The complex formed by Ba at the Hf position and S at the O position in baddeleyite-type HfO2 (charge -1, spin 1/2, on the O site with 3 Hf at a mean 2.08 Å, about C1 symmetry, nucleus: O with 3 Hf at 2.06 to 2.25 Å and 1 S at 2.31 Å, 2.31 Å from the atom with the most spin) was studied in HSE06 (remark: this charge is never the stable one), where its atomic p spin population ρ_p (PAW sphere) equals 0.250 electrons.
The complex formed by C at the O position and Y at the Al position in α-Al2O3 (charge +1, spin 1/2, about C1 symmetry, nucleus: O with 4 Al at 1.84 to 1.99 Å, 2.49 Å from the atom with the most spin) was studied in HSE06 (remark: a lower, rearranged state exists), where its atomic p spin population ρ_p (PAW sphere) equals 0.048 electrons.
Within HSE06, B on Si's site next to N on O's site in HfSiO4 (space group I41/amd) (charge -1, spin 1/2, about Cs symmetry, nucleus: O with 1 B at 1.50 Å and 2 Hf at 2.10 to 2.18 Å, 2.56 Å from the atom with the most spin, mean of 2 alike) is found to have an atomic p spin population ρ_p (PAW sphere) of 0.016 electrons.
Ga on Hf's site next to Si on Hf's site in HfZrO4 (space group Pc) (polar orthorhombic phase, Hf and Zr in alternate (001) planes, charge 0, spin 1/2, about C1 symmetry, nucleus: O with 1 Si at 1.74 Å and 1 Zr at 2.39 Å, with the most spin) was studied in HSE06 (remark: a lower, rearranged state exists), where its atomic p spin population ρ_p (PAW sphere) equals 0.594 electrons.
Within HSE06, C on O's site in rutile SnO2 (space group P42/mnm) (charge +3, spin 1/2, about C1 symmetry, nucleus: O with 1 C at 1.38 Å and 2 Sn at 2.25 to 2.29 Å, 1.38 Å from the atom with the most spin) (remark: this charge is never the stable one; a lower, rearranged state exists) is found to have an atomic p spin population ρ_p (PAW sphere) of 0.027 electrons.
Au at the Al position in AlN (charge -1, spin 1/2, about C3v symmetry, nucleus: N with 4 Al at 1.91 Å, 3.05 Å from the atom with the most spin) was studied in HSE06, where its atomic p spin population ρ_p (PAW sphere) equals 0.026 electrons.
Within HSE06, the complex formed by S at the O position and a Si-site vacancy in alpha-quartz O2Si (space group P3_221) (charge -1, spin 1/2, about C1 symmetry, nucleus: O with 1 S at 1.63 Å and 1 Si at 1.65 Å, 1.63 Å from the atom with the most spin) (remark: this charge is never the stable one) is found to have an atomic p spin population ρ_p (PAW sphere) of 0.049 electrons.
The complex formed by N at the O position and Sn at the Ga position in β-Ga2O3 (space group C2/m) (charge +1, spin 1/2, on the Ga site with 6 O at a mean 2.00 Å and the O site with 3 Ga at a mean 1.87 Å, about Cs symmetry, nucleus: N with 2 Ga at 1.89 Å and 1 Sn at 2.05 Å, part of the defect and with the most spin) was studied in HSE06, where its atomic p spin population ρ_p (PAW sphere) equals 0.572 electrons.
The complex formed by Ga at the Mg position and Li at the Mg position in MgO (charge +1, spin 1/2, about Cs symmetry, nucleus: O with 6 Mg at 2.08 to 2.15 Å, 2.92 Å from the atom with the most spin, mean of 2 alike) was studied in HSE06 (remark: HSE06, which gave the structure, may spread the hole too far), where its atomic p spin population ρ_p (PAW sphere) equals 0.037 electrons.
The complex formed by Ca at the Y position and F at the O position in bixbyite O3Y2 (charge +1, spin 1/2, on the Y site with 6 O at a mean 2.28 Å, about C1 symmetry, nucleus: O with 3 Y at 2.31 to 2.55 Å and 1 Ca at 2.48 Å, with the most spin) was studied in HSE06, where its atomic p spin population ρ_p (PAW sphere) equals 0.631 electrons.
Mn at the Ti position in rutile (O2Ti) (charge -1, spin 2, about D2h symmetry, nucleus: O with 2 Ti at 1.86 to 1.87 Å and 1 Mn at 2.09 Å, 2.09 Å from the atom with the most spin, mean of 2 alike) was studied in HSE06, where its atomic p spin population ρ_p (PAW sphere) equals 0.013 electrons.
Within HSE06, a N interstitial defect in GaInO4Zn (space group P2/m) (Ga and Zn ordered in rows, charge 0, spin 1/2, about Cs symmetry, nucleus: O with 1 Zn at 1.99 Å and 3 In at 2.13 to 2.18 Å, 3.84 Å from the atom with the most spin, mean of 2 alike) is found to have an atomic p spin population ρ_p (PAW sphere) of 0.006 electrons.
Hg at the Ga position in GaN (charge 0, spin 1/2, about Cs symmetry, nucleus: N with 3 Ga at 1.90 to 1.92 Å and 1 Hg at 2.18 Å, 3.59 Å from the atom with the most spin, mean of 2 alike) was studied in HSE06, where its atomic p spin population ρ_p (PAW sphere) equals 0.038 electrons.
The complex formed by Al at the Si position and P at the Si position in N2OSi2 (space group Cmc2_1) (charge -1, spin 1/2, about C1 symmetry, nucleus: O with 2 Si at 1.61 to 1.62 Å, 3.88 Å from the atom with the most spin) was studied in HSE06 (remark: this charge is never the stable one), where its atomic p spin population ρ_p (PAW sphere) equals 0.003 electrons.
Within HSE06, Mg on Zn's site next to Sn on Zn's site in wurtzite ZnO (space group P63mc) (charge +1, spin 1/2, about Cs symmetry, nucleus: O with 1 Sn at 2.03 Å and 3 Zn at 2.04 Å, 2.03 Å from the atom with the most spin) (remark: probably depends on the cell's size) is found to have an atomic p spin population ρ_p (PAW sphere) of 0.044 electrons.
Within HSE06, Mg on In's site next to interstitial F in bixbyite In2O3 (space group Ia-3) (charge -1, spin 1/2, on the In site with 6 O at a mean 2.18 Å, about C1 symmetry, nucleus: O with 3 In at 2.12 to 2.18 Å and 1 Mg at 2.19 Å, 2.61 Å from the atom with the most spin) (remark: a lower, rearranged state exists) is found to have an atomic p spin population ρ_p (PAW sphere) of 0.059 electrons.
Within HSE06, La on Zr's site next to N on O's site in ZrSiO4 (space group I41/amd) (charge 0, spin 1, about Cs symmetry, nucleus: N with 1 Si at 1.79 Å, 1 Zr at 2.29 Å and 1 La at 2.67 Å, part of the defect and with the most spin) (remark: the ground state is unsure) is found to have an atomic p spin population ρ_p (PAW sphere) of 1.108 electrons.
An Ir interstitial defect in β-N4Si3 (space group P6_3/m) (charge +2, spin 1/2, about Ci symmetry, nucleus: N with 3 Si at 1.75 to 1.76 Å and 1 Ir at 2.53 Å, 2.53 Å from the atom with the most spin, mean of 2 alike) was studied in HSE06, where its atomic p spin population ρ_p (PAW sphere) equals 0.080 electrons.
Within HSE06, the complex formed by Ti at the Zr position and Y at the Zr position in m-O2Zr (charge 0, spin 1/2, about C1 symmetry, nucleus: O with 1 Ti at 1.86 Å, 1 Zr at 2.14 Å and 1 Y at 2.47 Å, 2.33 Å from the atom with the most spin) (remark: a lower, rearranged state exists) is found to have an atomic p spin population ρ_p (PAW sphere) of 0.184 electrons.
Be at the B position in hexagonal BN (at the measured lattice, charge 0, spin 1/2, about C2v symmetry, nucleus: N with 2 B at 1.41 Å and 1 Be at 1.54 Å, 2.69 Å from the atom with the most spin, mean of 2 alike) was studied in HSE06, where its atomic p spin population ρ_p (PAW sphere) equals 0.038 electrons.